Computed values

compound  symmetry  method  electron effective mass [m_e]
TeBr2  P42/mnm  r²SCAN+D3(BJ)  0.47